crystal	system	theory	widest F–Hf–O angle [°]
gaseous HfF4(OH2)	name: aquatetrafluorohafnium	ωB97X-D3(BJ)	172